CH4 (space group C2/c, No. 15), external pressure of 8 GPa by rVV10 -> lowest optical phonon frequency at Γ (imaginary shown as negative) 150.7 cm^-1
Ba4As2HBr (space group R-3m), +3% biaxial strain in the (0001) plane, other dimensions held by DFT (r2SCAN) -> lowest optical phonon frequency at Γ (imaginary shown as negative) 27.89 cm^-1, ε∞ (isotropic average) 5.587, long-wavelength index of refraction (isotropic average) 2.364
Br2Cl4K2Mn (space group I4/mmm, No. 139), -1.2% equibiaxial strain in (001) by MACE-MPA-0 (machine-learned potential) -> lowest optical phonon frequency at Γ (imaginary shown as negative) -25.76 cm^-1
CsF3K2 (space group P-3m1, No. 164) by DFT (PBEsol) -> lowest optical phonon frequency at Γ (imaginary shown as negative) 58.69 cm^-1, ε∞ (isotropic average) 2.195, long-wavelength index of refraction (isotropic average) 1.482, Δn (ne − no) -0.015
SeTa2 (space group P4/nmm, No. 129), uniaxial [100] strain of +0.8% by r²SCAN+D3(BJ) -> lowest optical phonon frequency at Γ (imaginary shown as negative) 44.05 cm^-1
In4Al2N3P3 (space group C222) by DFT (r2SCAN) -> lowest optical phonon frequency at Γ (imaginary shown as negative) 75.21 cm^-1
Cl4NaOTa (space group C2, No. 5) by r²SCAN+D3(BJ) -> lowest optical phonon frequency at Γ (imaginary shown as negative) 14.73 cm^-1, ε∞ (isotropic average) 3.538, long-wavelength index of refraction (isotropic average) 1.881
Mn2PtGe (space group P4/mmm), -3.6% uniaxial strain along [100], other dimensions held by hybrid DFT (HSE06) -> lowest optical phonon frequency at Γ (imaginary shown as negative) 94.17 cm^-1